Simulation summary

crystal; symmetry; theory; result
MgRuPtAl; F-43m; r2SCAN; "mean Bader charge on magnesium atoms 1.62 e; mean Bader charge on ruthenium atoms -1.40 e; mean Bader charge on platinum atoms -2.24 e; mean Bader charge on aluminum atoms 2.02 e"
NaLi2Mg2SbO6; C2/m, #12; HSE06; calculated band-gap energy 5.5 eV
Ag2Zn(CO3)2; C2/m; HSE06; calculated band-gap energy 3.1 eV
C16H18Cl2N2OZn; P-1; r²SCAN+rVV10; "energy above hull (E_hull) 174 meV per atom; atomization energy per atom 4.75 eV atom⁻¹; theoretical density 1.58 g/cm^3"
CaPdAuGa2; P4/nmm, #129; r2SCAN; "first-neighbor distance r(Pd–Ga) 2.51 angstrom; first-neighbor distance r(Au–Ga) 2.54 angstrom; first-neighbor distance r(Ca–Au) 3.17 angstrom"
Ni2TiSn; Fm-3m; r2SCAN; "Drude plasma frequency 3.76 eV; root mean square (RMS) electron velocity on the Fermi surface 3.64 ×10⁵ m/s; figure of merit ρ0λ 12.9 ×10⁻¹⁶ Ω m²"
CaBi2NpO8; Cmmm; r2SCAN; "Np-projected spin moment magnitude from a calculation with spin-orbit coupling 0.97 Bohr magnetons; net spin moment with SOC 1.15 μB per formula unit"
MnCu3; P6_3/mmc, #194; r2SCAN; atomic volume 12 Å³/atom